Calculated properties

interstitial F near the interface of amorphous Al2O3 on amorphous InGaZn4O7 (0.3 Å into the amorphous Al2O3 from interface 1, bonded to 2 Al at charge +3, bonded to 1 Al + 1 Zn at charge -1) was studied in HSE06 (remark: one site in one model; shallow levels aren't counted; includes a wider rearrangement of the stack; a charge that is stable in HSE06 wasn't tried in r2SCAN; the defect moves or rebonds away from this site; its depth differs with its charge), where its stable charge state at the a-InGaZn4O7 VBM equals 3 e and its q(EF = E_CBM), a-InGaZn4O7 equals -1 e.